r²SCAN+rVV10 gives AlSe in R3m a calculated density of 3.52 g/cm^3, a decomposition energy ΔEd (compound minus competing phases) of 11 meV atom⁻¹ and a cohesive energy Ec of 4.04 eV/atom.

PBEsol gives the (011) surface of K2Pt8Ge in Amm2 a surface energy σ of 1.19 J/m^2.

r2SCAN predicts that Zr6In4C3H2 in R3m has a volume per atom of 16.8 Å³/atom.

r²SCAN+U predicts that MgNi2O4 in Imma has a shear modulus G of 92 GPa and a Young's modulus E of 230 GPa.

r2SCAN gives Fe6GeSi in P-6m2 a max. atomic moment of 2.60 μB, a magnetization of 1.82 T, an absolute value of the spin polarization at EF of 23 % and an energy of the lowest non-ferromagnetic order relative to the ferromagnetic state of 65.3 meV per magnetic atom.

r2SCAN predicts that the Fe7Ga (1 0 0) surface in I4/mmm has a workfunction of 4.76 eV.

r²SCANh gives Ti8Si16O47Se in P1 a volume per atom of 11.8 Å³/atom.

HSE06 gives Li2CuVS4 in I-42m a calculated minimum direct band gap of 1.86 eV.